First-principles data

| Crystal | Symmetry | Case | Functional | Vacuum work function [eV] |
|---|---|---|---|---|
| TiCoSi4 | R-3m | (11-20) surface, 5.4 Å film | optB86b-vdW | 4.64 |